First-principles data

Formula; Space group; Case; Functional; Remark; As 3d core-level shift (CLS) referenced to the ideal bulk crystal [eV]
zinc-blende GaAs; F-43m; Mg on Ga's site next to a vacancy of Ga, charge -2, atom: As with 3 Ga at 2.41 to 2.43 Å, 2.3 Å from the defect; PBEsol ΔSCF on r2SCAN geometries; "such values missed their lab check; one k-point can split like atoms by about 0.3 eV"; -1.08